Calculated properties

Within r²SCAN and r²SCAN+rVV10, BaAg2SnSe2S2 in C2 is found to have a largest electro-optic tensor element r_ij of 5.18 pm/V, a maximum n³r of 87.6 pm/V and a largest electro-optic n³r normalised to the permittivity along the field of 7.46 pm/V.